DFT results

r2SCAN meta-GGA run on wurtzite SnC (P63mc) (remark: doubtful: it includes the strain energy of another functional's geometry) finished: total energy with respect to the Imm2 structure = -350.1 meV/atom
MACE-MPA-0 (machine-learned potential) run on GeSn (P63mc) finished: total energy with respect to the Imm2 structure = -43.59 meV/atom
GGA-PBEsol run on 4H-CSi, started as P63mc (remark: doubtful: it includes the strain energy of another functional's geometry) finished: total energy with respect to the Imm2 structure = -362.1 meV/atom
RPBE run on ilmenite-type O3SiZn (R-3) (remark: doubtful: it includes the strain energy of another functional's geometry) finished: total energy with respect to the Imm2 structure = -91.95 meV/atom